At the r²SCAN+rVV10 level, perovskite SrZrO3 with 1 Sc for Zr and 1 interstitial H in 8 formula units (lowest arrangement found, stress-free, space group P1) (remark: not checked against measurements) shows a mean bond distance around Sr of 2.664 angstrom, a length of the shortest bond to any strontium atom of 2.477 angstrom, an effective coordination number (ECoN) of Sr of 7.7, a Δr_max(Sr) from the ideal site of 0.29 angstrom, a mean bond distance around Zr of 2.098 angstrom and a length of the shortest bond to any zirconium atom of 1.987 angstrom.
According to r²SCAN+rVV10, GaN (wurtzite), Sr content 4.17% and Zr content 4.17% of cation sites (stress-free, Ga44Sr2Zr2N48 SQS supercell, one configuration) has a mean bond length around Sr of 2.368 angstrom and a mean bond length around Zr of 2.062 angstrom.
According to r²SCAN+rVV10, SrTiO3 (perovskite, 8 f.u. cell, 4 Ca in place of Sr) (one SQS realization, (111) film biaxially strained by -2%, symmetry P1) (remark: not checked against measurements) has a mean bond distance around Sr of 2.639 angstrom, a length of the shortest bond to any strontium atom of 2.462 angstrom, an effective coordination number (ECoN) of Sr of 10.1, a Δr_max(Sr) from the ideal site of 0.11 angstrom, a mean bond distance around Ca of 2.517 angstrom and a length of the shortest bond to any calcium atom of 2.344 angstrom.
At the r²SCAN+rVV10 level, Y/Nb-substituted SrZrO3 in the perovskite structure (1 Zr-site Y and 1 Zr-site Nb per 8 f.u.) (lowest-energy arrangement identified, zero stress, space group P-1) (remark: not checked against measurements) shows a mean bond distance around Sr of 2.663 angstrom, a length of the shortest bond to any strontium atom of 2.443 angstrom, an effective coordination number (ECoN) of Sr of 7.6, a Δr_max(Sr) from the ideal site of 0.23 angstrom, a mean bond distance around Zr of 2.098 angstrom and a length of the shortest bond to any zirconium atom of 2.047 angstrom.
At the r²SCAN+rVV10 level, SrZrO3 in the perovskite structure with 1 Nb and 1 N substituting for Zr and O, respectively, per 8 f.u. (stress-free P1 structure, lowest-energy arrangement identified) (remark: not checked against measurements) shows a mean bond distance around Sr of 2.682 angstrom, a length of the shortest bond to any strontium atom of 2.482 angstrom, an effective coordination number (ECoN) of Sr of 8, a Δr_max(Sr) from the ideal site of 0.21 angstrom, a mean bond distance around Zr of 2.096 angstrom and a length of the shortest bond to any zirconium atom of 2.055 angstrom.